DFT results

TaMoCN (space group P3m1), (11-20) surface, 7.3 Å film by DFT (PBE) → mean NN distance 2.092 Å, slab thickness between the outermost nuclei 5.760 Å, shortest interatomic contact 2.031 Å
barium ferroniobate (space group P4/mmm) by WC (remark: not the ground state; doubtful: it includes the strain energy of another functional's geometry) → enthalpy of formation -2.58 eV per atom
BaSn5, film with its surfaces parallel to the (11-20) planes, ca. 8 Å thick by DFT (PBEsol) → work function Φ 3.73 eV
GeSiCSn (11-20) surface (space group R3m), 5.6 Å thick by optB86b-vdW → near-Fermi-level density of states (DOS, window half-width ≈ 0.2 eV) 0.443 states/eV per atom
fcc titanium (110) surface, 5.7 Å thick by DFT (PBE) (remark: doubtful: it includes the strain energy of another functional's geometry) → surface formation energy 1.89 J/m^2 [measured: Ti (phase not stated): mean surface energy = 1.7 J/m² (high temperature, printed temperature unit doubtful)]
Ag2CuAl2 (001) surface (space group Immm), 6.8 Å thick by PET-MAD-S 1.6 (machine-learned potential) → surface formation energy 1.25 J/m^2
lead zirconate titanate 50/50 (space group P4mm), P_O (next to 1 Zr), x_P = 8.33% by hybrid DFT (HSE06) → theoretical HOMO-LUMO gap 0.000 eV
CdZnS2 (space group P-4m2), neutral Cd-on-Zn antisite, 32-atom cell, from the pure elements by DFT (PBEsol) → ΔEf 0.39 eV
Ga3PAsSb (11-20) surface (space group P3m1), 6.1 Å thick by DFT (LDA) → ionization energy 5.20 eV
ScZnSi (space group P-6m2), Ti_Sc, x_Ti = 25% by DFT (LDA) → near-Fermi-level density of states (DOS, window half-width ≈ 0.4 eV) 0.438 states/eV per atom
marcasite ferrous disulfide (001) surface, 6.8 Å thick by hybrid DFT (HSE06) (remark: doubtful: the k-mesh, or the interpolation on it, may be too coarse) → ionization energy 5.81 eV
HfZrS4 (space group I-4m2), (100) surface, 5.1 Å film by DFT (r2SCAN) → theoretical band gap Eg 1.63 eV
alpha-HAlO2 (110) surface, 6.9 Å thick by PBE+D4 → conduction band minimum below the vacuum level 2.76 eV
Li6SbAsO8 (space group P2), neutral O vacancy (next to 1 As), 32-atom cell, from the pure elements by PBE+D3(BJ) (remark: doubtful: it includes the strain energy of another functional's geometry) → ΔEf 3.23 eV
Cd2SnGeO6 (space group R3) by DFT (PBEsol) → lattice parameter along the a axis 5.419 Å, lattice parameter c 13.45 Å
Cd3Se2Te (space group Cmc21), neutral V_Te, periodic cell with 36 atoms by DFT (r2SCAN) → average outward displacement of the defect's nearest neighbors -0.372 Å, largest displacement of a host atom 1.074 Å
TiIrO4 (010) surface (space group P21/c), 4.8 Å thick by DFT (PBE) → near-Fermi-level density of states (DOS, window half-width ≈ 0.2 eV) 0.688 states/eV per atom
3C-aluminium nitride (110) surface, 9.3 Å thick by DFT (r2SCAN) → surface formation energy 2.52 J/m^2
BaSr3Zr4O12 (space group Im-3m) by DFT (PBE) → theoretical band gap Eg 3.28 eV
ε-Ag3Sn (space group Pmmn), (100) surface, 4.8 Å film by DFT (PBE) (remark: doubtful: it includes the strain energy of another functional's geometry) → surface formation energy 0.51 J/m^2
CdHg2SeTe2 (space group P3m1), Cl_Se, site fraction 1/4 by MACE-MPA-0 (machine-learned potential) → substitution energy E_sub -0.41 eV
wurtzite mercury(II) telluride (space group P63mc) by DFT (r2SCAN) (remark: doubtful: it includes the strain energy of another functional's geometry) → enthalpy of formation -0.18 eV per atom [measured: HgTe (F-43m): formation enthalpy = -7.6 kcal/mol (298 K)]
ScIn2GaO6 (space group R3), Al_Ga, site fraction 1/4 by revPBE (remark: doubtful: it includes the strain energy of another functional's geometry) → substitution energy E_sub -2.73 eV
CuNi3Sn2, film with its surfaces parallel to the (001) planes, t_film ≈ 13 Å, surface ∥ parent {001}_tet, Al replacing the outermost Sn by DFT (PBE) → mean NN distance 2.485 Å, geometric thickness (center to center of the outermost atoms) 9.788 Å, nearest-neighbor distance between a substituted site and the rest of the film 2.462 Å
metallic silver (001) surface, 10.1 Å thick by SevenNet-0 (machine-learned potential) → surface formation energy 0.84 J/m^2 [measured: Ag (Fm-3m): mean surface energy = 1.14 J/m² (crystal-vapor)]
CdBrI (space group P3m1), nanosheet, 4L by HSE06@PBE → theoretical lowest direct band-gap energy E_dir 2.481 eV
SrHfTa2O8 (space group Cm) by LAK → theoretical band gap Eg 3.95 eV
AlGa2As3 (space group P3m1) by DFT (PBEsol) → average volume per atom 23.0 Å^3/atom
Pt2GeSi (space group P21/m) by DFT (PBEsol) → average volume per atom 15.5 Å^3/atom
WMoC (space group P3m1) by DFT (PBEsol) → lowest Γ-point phonon frequency excluding acoustic modes (imaginary reported as negative) 164.0 cm-1
W2Mo (space group P-3m1) by EAM (force field) → average volume per atom 15.9 Å^3/atom
tungsten mononitride (10-10) surface (space group P63mc), 7.5 Å thick by DFT (PBE) → near-Fermi-level density of states (DOS, window half-width ≈ 0.4 eV) 0.598 states/eV per atom